DFT results

## ScTiAs₂ (C2/m, #12)
DFT-PBEsol results
V/N: 18 Å³/atom

## MgVO₃ (Cmcm, #63), Zn substitutional on vanadium, with 8.33% zinc
DFT-PBEsol results
total magnetic moment per cell: 9 μB
largest local magnetic moment (spin contribution): 0.696 μB

## Ba2CuO3 (Immm), Sn substituting for Cu, 1 in 5
rMS-RPBEl results
density of electronic states g(E) within roughly 0.4 eV on either side of the Fermi level: 0.168 states/eV per atom

## (110)-oriented YbAu₂ surface (I4/mmm, #139), slab thickness = 12.9 Å
DFT-HSE06 results
WF: 3.3 eV

## Zr4Ag3 (I4/mmm), (100) surface, 6.7 Å film
DFT-HSE06 results
computed energy band gap: 0.0 eV

## V₂WFe₄Ga (Pmmm, #47)
vdW-DF-cx results
remark: doubtful: it includes the strain energy of another functional's geometry
E_form: -0.1 eV atom⁻¹

## (010)-oriented CaZr₅N₆ surface (C2/m, #12), slab thickness = 4.9 Å
DFT-HSE06 results
remark: doubtful: it includes the strain energy of another functional's geometry
surface energy σ: 3.5 J/m²

## HfPd5Cu2 (I4/mmm)
DFT-PBEsol results
C33: 229.3 GPa
C44: 115.4 GPa
Poisson's ratio (Hill): 0.328
longitudinal sound velocity vl (polycrystalline): 4.909 km/s
polycrystalline transverse sound velocity: 2.485 km/s
Debye temperature (elastic): 342.0 K

## Li3SbNi2O6 (C2/m), neutral Ni vacancy, 36-atom cell
DFT-r2SCAN results
computed widest DOS gap near the Fermi level EF: 0.887 eV
computed energy separation between the highest filled and lowest empty states: 0.000 eV

## MgTeMoO6, Ta substituting for Mo in a sheet, 1 in 4
DFT-r2SCAN results
total magnetic moment per cell: 1 μB
largest local magnetic moment (spin contribution): 0.220 μB

## Sc₈Ge₃BiTe₄ (R3̄m, #166), neutral Ge-on-Te antisite (site 2 of 2), vs. pure elements, 32 atoms/cell
DFT-HSE06 results
remark: doubtful: it includes the strain energy of another functional's geometry
ΔEf: 1.9 eV

## Pb4Sn4Se2TeS5 (Pm)
PET-OMat-S (machine-learned potential) results
V/N: 28 Å³/atom

## α′-Ag3In (Pm-3m), Ni substituting for Ag, 1 in 24
r2SCAN+rVV10 results
substitutional energy: 0.4 eV

## TaW₃Mo₄ (Pmmm, #47)
DFT-HSE06 results
density of electronic states g(E) within roughly 0.4 eV on either side of the Fermi level: 0.366 states/eV per atom

## TaWMoSi₆ (I4mm, #107)
PET-MAD-S 1.6 (machine-learned potential) results
min. optical phonon freq. at Γ (imag. as negative): 112.4 cm-1

## (112̄0)-oriented In₂GaPSb₂ surface (P3m1, #156), slab thickness = 8.7 Å
DFT-r2SCAN results
mean nearest-neighbour (NN) spacing: 2.598 Å
extent of the slab's atomic coordinates along the surface normal: 7.671 Å
minimum distance between any two atoms: 2.522 Å

## YSc₇N₈ (P4/mmm, #123), O substitutional on N (site 2 of 5), with 6.25% oxygen
DFT-r2SCAN results
remark: doubtful
computed widest DOS gap near the Fermi level EF: 0.314 eV

## NiAuIn4 (P4/mmm), (101) surface, 14.6 Å film
DFT-PBEsol results
WF: 4.1 eV

## Ti₂Ru (I4/mmm, #139), vanadium substitutional on Ti, 1 in every 18 substituted
DFT (LDA) results
remark: doubtful: it includes the strain energy of another functional's geometry
substitutional energy: 0.3 eV

## K₂Cu₂Si₃C (I4mm, #107)
DFT-PBEsol results
remark: doubtful: the cell and its end members may not have kept one structure
excess enthalpy over a mechanical mixture of P4/mmm KCuC₂ and P4/mmm KCuSi₂: 136.0 meV per atom

## NiHfAs₂ (Pnma, #62)
PBEsol+DMFT results
computed energy band gap: 0.0 eV

## SnSeO₅ (C2/c, #15)
DFT-HSE06 results
strong-absorption onset (α = 10 μm⁻¹): 5.475 eV
optical reflectivity at a wavelength of 589 nm: 7.303 %
index of refraction at 589 nm: 1.741
imaginary part of the refractive index at 589 nm: 0.000
index of refraction at 193 nm: 1.981
imaginary part of the refractive index at 193 nm: 0.366

## Cu₆Zn₅Ge (P2/m, #10)
PET-OMat-S (machine-learned potential) results
Hill shear modulus: 40.72 GPa
VRH Young's modulus: 108.2 GPa
Poisson's ratio (Hill): 0.329
longitudinal sound velocity vl (polycrystalline): 4.410 km/s
polycrystalline transverse sound velocity: 2.228 km/s
Debye temperature (elastic): 314.9 K

## BaPt4Si4 (I4/m), (100) surface, 4.2 Å film
optPBE-vdW results
remark: doubtful: it includes the strain energy of another functional's geometry
surface energy σ: 1.1 J/m²